When Co6MnTi5 in No. 65 is calculated with r²SCAN, the slope of ln(magnetic moment) vs. ln(volume) is 1.41 and the hydrostatic bulk modulus is 162 GPa. We ran r²SCAN on Fe2Co5Ir in I4/mmm and found that its slope of ln(magnetic moment) vs. ln(volume) is 0.45 and its hydrostatic bulk modulus is 216 GPa. We ran r²SCAN on LaTa4O12 in Im-3m and found that its slope of ln(magnetic moment) vs. ln(volume) is 0.73 and its hydrostatic bulk modulus is 220 GPa. We ran r²SCAN on GaMg2LaGe in No. 107 and found that its slope of ln(magnetic moment) vs. ln(volume) is 3.08 and its hydrostatic bulk modulus is 61.3 GPa. We ran r²SCAN+U on Fe2ZnBa3O9 in No. 164 and found that its slope of ln(magnetic moment) vs. ln(volume) is 0.85 and its hydrostatic bulk modulus is 126 GPa. We ran r²SCAN on Pd5Mn3 in No. 65 and found that its slope of ln(magnetic moment) vs. ln(volume) is 0.35 and its hydrostatic bulk modulus is 149 GPa. We ran r²SCAN on AlZn2Pt2PdTi3 in No. 38 and found that its slope of ln(magnetic moment) vs. ln(volume) is 1.37 and its hydrostatic bulk modulus is 164 GPa. When MoAg6F12 in No. 148 is calculated with r²SCAN, the slope of ln(magnetic moment) vs. ln(volume) is -2.68 and the hydrostatic bulk modulus is 40.6 GPa.